Simulation summary

Within revPBE, a sheet of InS (two layers, turned 180°, S over a hollow) is found to have an ionization potential (IP) of 6.00 eV.